Formula, Symmetry, Theory, Remark, Calculated band-gap energy [eV], experimental value
LiInSe₂ (lithium indium selenide), No. 164, HSEsol, -, 1.93, LiInSe2 (Pna21): band gap = 2.86 eV
BaAu₂SiS₄, No. 23, r2SCAN+rVV10, -, 1.12, -
La₃AuSb₂Te₃, No. 59, HSE, -, 0.00, -
Bi₃O₂NBr₂, No. 44, r2SCAN+rVV10, -, 0.00, -
TlAuSe (thallium gold selenide), No. 63, HSE, -, 0.94, -
KCuF₄ (potassium copper fluoride), No. 71, r²SCAN, -, 1.63, -
NdBi₂O₄I, No. 123, GGA-PBE, 4f levels left out, 1.23, -
Mn₂NF, No. 122, r2SCAN+U, -, 0.99, -
KAgS (potassium silver sulfide), No. 62, r²SCAN, -, 2.52, -
CsAuClF₂, No. 139, r²SCAN, -, 1.96, -
AgBi₆S₉ (silver bismuth sulfide), No. 12, r2SCAN+rVV10, -, 0.00, -
AgAuSe, Pnma, HSE, -, 1.20, -
Na₂Nb₃Tc₃Te₆ (sodium niobium technetium telluride), No. 144, HSE, -, 0.27, -
Ba₃MnTc₂O₉ (barium manganese technetium oxide), No. 160, r2SCAN+U, -, 0.97, -
NaMgBO₃, No. 15, HSE, -, 5.54, -
Sr2PtH6, I4/mmm, HSE, -, 1.87, -